Crystal & Case & Method & Remark & Formation energy relative to Rh(s) [eV] & Shift in adsorption energy vs. the clean surface (positive if weaker) [eV] \\
\hline
atomic Rh adsorbed on Rh(211) precovered with 7.5 O per nm² & 1.07 nm² cell & RPBE//rev-vdW-DF2 & the same calculation in rev-vdW-DF2 missed its lab check on clean surfaces & 0.47 & 0.14 \\